Simulation summary

Within HSE06 on r2SCAN geometries, GaAlAs2 (P-4m2) with Be on 6.25% of the Ga sites (6.8×10²⁰ cm⁻³) (ordered alloy, periodic array of neutral dopants, at the undoped r2SCAN lattice, no spin-orbit coupling) (remark: not checked against measurements) is found to have a VBM shift upon doping, with host-core alignment of 0.085 eV, a spectral weight retained by the valence band edge of 99 %, a projection of the VBM state onto Be of 0.7 %, a dopant-induced CB edge shift (host-core reference) of 0.081 eV, a spectral weight PKm(k) of the conduction band edge state of 95 % and a beryllium character of the conduction band edge of 0.6 %. Within r2SCAN on r2SCAN+rVV10 geometries, 2H-WSe2 (P63/mmc) with 6.25% of the Se atoms replaced by Br (2.0×10²¹ cm⁻³) (bulk layered crystal, periodic array of neutral dopants, at the undoped r2SCAN+rVV10 lattice, no spin-orbit coupling) (remark: not checked against measurements) is found to have a VBM shift upon doping, with host-core alignment of -0.069 eV, a spectral weight retained by the valence band edge of 97 %, a projection of the VBM state onto Br of 0.4 %, a dopant-induced CB edge shift (host-core reference) of -0.208 eV, a spectral weight PKm(k) of the conduction band edge state of 85 % and a bromine character of the conduction band edge of 3.8 %. Within DFT (r2SCAN), hexagonal ZnO (P63mc) with Mo substituting for 6.25% of the Zn atoms (2.6×10²¹ cm⁻³) (periodic array of neutral dopants, at the undoped r2SCAN lattice, site symmetry m, no spin-orbit coupling) (remark: not checked against measurements; another form is close in energy, and other methods may prefer it) is found to have a VBM shift upon doping, with host-core alignment of -0.038 eV, a spectral weight retained by the valence band edge of 67 %, a projection of the VBM state onto Mo of 0.3 %, a valence band edge spin splitting (minority minus majority) of 0.014 eV, a dopant-induced CB edge shift (host-core reference) of -0.104 eV and a spectral weight PKm(k) of the conduction band edge state of 76 %. Within LAK on r2SCAN geometries, AlP (F-43m) at a substitutional Mg doping level of 7.6×10²⁰ cm⁻³ (Al-site dopant fraction x = 3.12%) (periodic array of neutral dopants, at the undoped r2SCAN lattice, no spin-orbit coupling) (remark: not checked against measurements) is found to have a VBM shift upon doping, with host-core alignment of 0.092 eV, a spectral weight retained by the valence band edge of 89 %, a projection of the VBM state onto Mg of 1.0 %, a dopant-induced CB edge shift (host-core reference) of 0.050 eV, a spectral weight PKm(k) of the conduction band edge state of 99 % and a magnesium character of the conduction band edge of 0.4 %.